Zr3Ta2C5 [C2/m], (100) surface, slab thickness = 18.7 Å
functional: TM
work function: 4.6 eV

Cs4Na4Tl4Bi3Sb [R3m]
functional: hybrid DFT (HSE06)
formation energy: -0.3 eV per atom

SrIr2Si2 [I4/mmm]
functional: DFT (PBEsol)
lowest optical phonon at the zone centre (negative if imaginary): 131.9 cm⁻¹

ordered Mg0.4Cd0.6S [Imm2], (010) surface, slab thickness = 10.2 Å
functional: hybrid DFT (HSE06)
computed smallest direct gap: 2.921 eV

K2Na3LiNi2O4 [C222]
functional: HISS
largest spin moment on one atom: 0.918 μB
energy of mixing from KNa2NiO2 and KLi2NiO2 in the I4/mmm structure: 12.42 meV/atom

ordered Si0.5Ge1.5C3 [Cm]
functional: hybrid DFT (HSE06)
remark: doubtful: it includes the strain energy of another functional's geometry
energy of mixing from Si2C3 and Ge2C3 in the Cm structure: 7.114 meV/atom

SrHI (strontium hydride iodide), Se dopant on an I site (Se_I) in a sheet, sublattice concentration 1/8
functional: DFT (r2SCAN)
remark: doubtful: two programs disagree under PBEsol
largest spin moment on one atom: 0.658 μB

Zr4CoAg [P4/mcc], (101) surface, slab thickness = 4.1 Å
functional: DFT (r2SCAN)
computed band gap: 0.0 eV

AgCu3Al12 [Fmmm], Mn dopant on a Cu site (Mn_Cu) (next to 4 Ag and 8 Al), sublattice concentration 1/6
functional: hybrid DFT (HSE06)
density of states within about 0.4 eV of the Fermi level: 0.271 states/eV per atom
spin polarisation near the Fermi level: -7.23 %
net spin moment of the cell: 4.059 μB
largest spin moment on one atom: 4.133 μB

Mo5RhAl2 [P-4m2]
functional: DFT (PBEsol)
volume: 15 Å³ per atom

Y2HfGa2 [P4/mbm], (100) surface, slab thickness = 14.5 Å
functional: DFT (PBEsol)
computed band gap: 0.0 eV

Ti2Co3Ni [R-3m], Sc substituting for Ti, 1 in 8
functional: DFT (PBEsol)
remark: doubtful: the cells may be in different spin or electronic states, so their differences needn't come from the stated change
density of states within about 0.4 eV of the Fermi level: 1.311 states/eV per atom

Mg4YCu [Cmmm], Mn dopant on a Mg site (Mn_Mg) (site 6 of 6), sublattice concentration 1/32
functional: DFT (r2SCAN)
substitution energy: 0.4 eV

FrSnAs [P63mc]
functional: r2SCAN+rVV10+SOC
electron effective mass: 0.23 electron masses

Ca2Pt3Zn [R-3m], neutral O at an interstitial site (O_i), 24-atom cell, μi = μi(pure element)
functional: DFT-LDA
remark: doubtful: it includes the strain energy of another functional's geometry
formation energy: -2.2 eV

Ti2InN [P63/mmc], Ga substituting for In, 1 in 8
functional: PET-OMAD-S (machine-learned potential)
substitution energy: -0.3 eV